DFT results

Q: What does PBEsol give for a neutral Co vacancy (site 3 of 3) in CrCo7 [P-6m2] (24-atom cell) (remark: doubtful)?
A: The average outward relaxation of the first-neighbor shell around the defect is -0.022 angstrom and the maximum host-atom displacement is 0.057 angstrom.

Q: What does PET-OMAD-S (machine-learned potential) give for Sn substituting for Al (site 1 of 3) in InGa4Al3As8 [Pm] (1 in 6)?
A: The substitutional energy is 0.94 eV.

Task: estimate the rVV10 result for a sheet of NiS₂ [No. 14] (thickness 1 layer).
Answer: energy of cleavage 0.49 J/m2

Task: estimate the LDA result for the (100) surface of MgZn2Te3 [I-4m2] (6.5 Å film).
Answer: calculated direct gap Eg,dir 1.796 eV

Q: What does PBEsol give for the (101̄0) facet of FeNb₂V₃ [No. 194] (8.6 Å thin film)?
A: The average DOS within approximately ±0.2 eV of the Fermi level is 1.244 states/eV per atom.

Task: estimate the r²SCAN result for TbNi2Ge2 [I4/mmm].
Answer: average DOS within approximately ±0.2 eV of the Fermi level 0.700 states/eV per atom, near-EF spin polarization -24.84 % and maximum atom-resolved spin moment 5.879 Bohr magnetons

Task: estimate the WC result for Cs2SeS2 [Cmc21] (remark: doubtful: it includes the strain energy of another functional's geometry).
Answer: enthalpy of formation -0.85 eV per atom

Task: estimate the HSE06 result for the (110) facet of C₂CuNa [No. 123] (15.8 Å thin film).
Answer: calculated bandgap 2.39 eV

Q: What does PBEsol give for the (101) facet of Br₄Cl₂MnTl₂ [No. 139] (5.7 Å thin film)?
A: The surface energy σ is 0.06 J/m2.

Q: What does HLE17 give for CoAlCl6 [C2] (remark: doubtful)?
A: The electron band mass is 5.14 m0.

Task: estimate the HSE12s result for the (010) surface of Cs2Cu2SSe [Amm2] (10.7 Å film) (remark: doubtful: it includes the strain energy of another functional's geometry).
Answer: surface energy σ 0.22 J/m2

Q: What does MACE-MPA-0 (machine-learned potential) give for a germanium substitutional on gallium (GeGa) in Co₂FeGa [No. 225] (substitution level 1/8)?
A: The substitutional energy is 0.18 eV.

Task: estimate the r2SCAN+D3(BJ) result for the (001) surface of RhNbO4 [P2/c] (12.8 Å film).
Answer: electron affinity (EA) 5.53 eV

Q: What does MGGAC give for a neutral Ti-on-Te antisite in TiPd9Te2 [P4/mmm] (24-atom cell)?
A: The average DOS within approximately ±0.4 eV of the Fermi level is 0.599 states/eV per atom.

Task: estimate the LDA result for the (110) surface of Ca2PdIn [P4/mmm] (9.9 Å film).
Answer: electron work function 3.25 eV

Q: What does LDA give for a lanthanum substitutional on barium (LaBa) in BaN₆ [No. 11] (substitution level 1/4) (remark: doubtful: it includes the strain energy of another functional's geometry)?
A: The substitutional energy is 0.91 eV.

Q: What does r2SCAN+D4 give for In2PAs [Pmm2]?
A: The calculated max. energy gap near EF is 0.483 eV and the calculated E_LUMO − E_HOMO is 0.483 eV.

Q: What does PBEsol+DMFT give for Li₆Nb₂O₇ [No. 2]?
A: The highest long-lived on-site d-electron moment in the paramagnetic (PM) phase is 0.000 Bohr magnetons and the largest unscreened (instantaneous) d-shell local moment is 1.389 Bohr magnetons.

Q: What does HSE06 give for the (0001) facet of Ca₃Mg₄Y₂ [No. 164] (10.2 Å thin film) (remark: doubtful: it includes the strain energy of another functional's geometry)?
A: The surface energy σ is 0.51 J/m2.

Task: estimate the PBEsol result for an aluminum substitutional on gallium (AlGa) in GaMg₅Sn [No. 123] (substitution level 1/8) (remark: doubtful).
Answer: average DOS within approximately ±0.4 eV of the Fermi level 0.292 states/eV per atom

Task: estimate the HISS+SOC result for the (010) facet of Cd₂Cs₂OSe₂ [No. 12] (10.8 Å thin film) (remark: doubtful: it includes the strain energy of another functional's geometry).
Answer: surface energy σ 0.37 J/m2

Q: What does optPBE-vdW give for a neutral Si-on-Ge antisite (site 4 of 4) in GeSiC [P1] (48-atom cell)?
A: The average DOS within approximately ±0.4 eV of the Fermi level is 0.148 states/eV per atom.

Q: What does PET-OMat-S (machine-learned potential) give for Ca substituting for Nb (6-fold site) in Nb3Si2 [P4/mbm] (1 in 18)?
A: The substitutional energy is 1.73 eV.

Task: estimate the rMS-RPBEl result for a neutral cobalt vacancy (VCo) in Co₂FeS₄ [No. 141] (28-atom supercell).
Answer: average DOS within approximately ±0.4 eV of the Fermi level 0.657 states/eV per atom

Task: estimate the HSE06 result for GeHfPt [No. 62].
Answer: calculated E_LUMO − E_HOMO 0.000 eV

Q: What does PBEsol give for Ag₂S₄SnTi [No. 31]?
A: The ΘD (elastic) is 139.8 K.

Task: estimate the PBEsol+DMFT result for Hf₂O₈TiZr [No. 111].
Answer: highest long-lived on-site d-electron moment in the paramagnetic (PM) phase 0.000 Bohr magnetons and largest unscreened (instantaneous) d-shell local moment 1.181 Bohr magnetons

Q: What does HSE06 give for Bi₂MgNi₂Ti [No. 122]?
A: The mean atomic volume is 18.7 Å3/atom.

Q: What does r2SCAN+rVV10 give for MgNiSi [Pnma]?
A: The calculated bandgap is 0.00 eV.

Task: estimate the r2SCAN+D3(BJ) result for In4TeSe2S [Pm].
Answer: bulk modulus 24 GPa

Q: What does HSE06 give for the (010) facet of FLuO₃Se [No. 11] (10.3 Å thin film)?
A: The surface energy σ is 0.45 J/m2.

Task: estimate the HSE06 result for the (010) facet of NiO₆V₂ [No. 38] (5.3 Å thin film).
Answer: VBM depth below vacuum 8.85 eV